DFT results

KZn2Sb2 (space group I4/mmm, tetragonal) | PBEsol | logarithmic mean energy of the phonons that couple: 5.0 meV | London penetration depth without defects: 55 nm | coherence length without defects: 5277 nm | product of λ and the phonons' mean square energy: 34 meV²
Pb3TaS2 (space group P-6m2) | PBEsol | logarithmic mean energy of the phonons that couple: 6.4 meV | London penetration depth without defects: 48 nm | coherence length without defects: 73 nm | spread of the superconducting gap over the Fermi surface: 86 % | product of λ and the phonons' mean square energy: 147 meV²
Ra2AgO4 (space group I4/mmm, tetragonal) | PBEsol | logarithmic mean energy of the phonons that couple: 29.6 meV | product of λ and the phonons' mean square energy: 286 meV²
YThFe4Ge4 (space group P4/mmm, tetragonal) | PBEsol | logarithmic mean energy of the phonons that couple: 16.1 meV | product of λ and the phonons' mean square energy: 109 meV²
CoTe (space group P63/mmc) | PBEsol | logarithmic mean energy of the phonons that couple: 15.9 meV | London penetration depth without defects: 47 nm | coherence length without defects: 3680 nm | product of λ and the phonons' mean square energy: 117 meV²
ReRu (space group Pmma, orthorhombic) | PBEsol | logarithmic mean energy of the phonons that couple: 20.4 meV | London penetration depth without defects: 34 nm | coherence length without defects: 363 nm | spread of the superconducting gap over the Fermi surface: 62 % | product of λ and the phonons' mean square energy: 235 meV²
Ho5Tl3 (space group C2/m, monoclinic) | PBEsol | logarithmic mean energy of the phonons that couple: 6.5 meV | London penetration depth without defects: 157 nm | coherence length without defects: 54 nm | spread of the superconducting gap over the Fermi surface: 38 % | product of λ and the phonons' mean square energy: 50 meV²
BaAlSi (space group P-6m2) | PBEsol | logarithmic mean energy of the phonons that couple: 12.2 meV | London penetration depth without defects: 75 nm | coherence length without defects: 106 nm | spread of the superconducting gap over the Fermi surface: 26 % | product of λ and the phonons' mean square energy: 185 meV²